{"compound": "monoclinic CoCr3NbTa", "space_group": "P2/c", "system": "periodic 2/2 multilayer", "method": "SOGGA", "net moment [μB/atom]": 0.09}
{"compound": "KRbGd2Se2S2", "space_group": "Pm", "system": "2 + 2 superlattice", "method": "PBEsol", "net moment [μB/atom]": 1.75}
{"compound": "orthorhombic Co3Mo4Nb2Ru3", "space_group": "Pmm2", "system": "periodic 2/2 multilayer", "method": "PBEsol", "net moment [μB/atom]": 0.07}
{"compound": "cubic CrFeGaRu", "space_group": "F-43m", "method": "LDA", "net moment [μB/atom]": 0.25}
{"compound": "tetragonal Fe3PdPt", "space_group": "I4mm", "method": "PBEsol", "net moment [μB/atom]": 1.72}
{"compound": "orthorhombic AlFe6Ga", "space_group": "Pmmn", "system": "periodic 2/2 multilayer", "method": "r2SCAN+SOC", "net moment [μB/atom]": 1.77}
{"compound": "SmBiO2Br2", "space_group": "P4mm", "system": "1 + 1 superlattice", "method": "rev-vdW-DF2", "net moment [μB/atom]": 0.83}
{"compound": "monoclinic GdKSSe", "space_group": "P2/m", "method": "HSE06", "net moment [μB/atom]": 1.75}
{"compound": "tetragonal MnRhZn2", "space_group": "P4/mmm", "method": "r2SCAN-L", "net moment [μB/atom]": 1.02}
{"compound": "MnCoSi", "space_group": "P63/mmc", "method": "LDA", "net moment [μB/atom]": 0.75}
{"compound": "orthorhombic AgAuCo2Cu2Sn2", "space_group": "Pmmm", "system": "periodic 2/2 multilayer", "method": "LDA", "net moment [μB/atom]": 0.10}
{"compound": "tetragonal Fe3NiPd4", "space_group": "I4/mmm", "method": "r2SCAN", "net moment [μB/atom]": 1.48}